When an Ir atom occupying an In lattice site (Ir(In)) in GaInO4Zn (space group R3m) is calculated with DD-RSH-CAM, the closest iridium–oxygen distance, charge state 0 is 2.08 angstrom and the displacement of Ir from the lattice site in charge state 0 is 0.00 angstrom.